Computed values

When the (11-20) face of rhombohedral NaSbSeTe in R3m, rhombohedral (film thickness 4.2 Å) is calculated with SCAN, the electron affinity (EA) is 2.9 eV.